First-principles data

When the (100) KO4Rb2Tc surface in I-4 (15.8 Å slab) is calculated with WC, the theoretical smallest direct gap is 0.273 eV.

We ran DFT (r2SCAN) on the (110) Heusler Ag2DyIn surface (4.9 Å slab) and found that its degree of spin polarisation around EF is -53.26 % and its highest spin moment of any atom is 4.453 μB.

When an Y-for-Ti substitution (Y_Ti) in titanium trisulfide (TiS3) in P2_1/m (on 1 of 8 sublattice sites) is calculated with r2SCAN+D3(BJ), the substitution energy is -0.38 eV.

When Hg substituting for In in AgInGeS4 in I-4 (1 in 5) is calculated with WC, the theoretical largest eigenvalue gap in the neighborhood of the Fermi level is 1.384 eV and the theoretical E_LUMO − E_HOMO is 0.000 eV.